First-principles data

* C on Si's site near the interface of nitrided SiO2 on the polar faces of 4H-SiC, 3.9 Å into the 4H-SiC from interface 2, the C face, (000-1), of 4H-SiC against nitrided SiO2, at a site bonded to 4 C: DFT-HSE06 (remark: one site in one model; one charge is only metastable; this method missed its lab check; includes rebonding) vertical level above valence band of 4H-SiC (charge -1 to 0) 2.19 eV, relaxation energy after the vertical transition (charge -1 to 0) 1.52 eV, mass-weighted displacement ΔQ between the charge states (0/-1) 2.8 amu^½ Å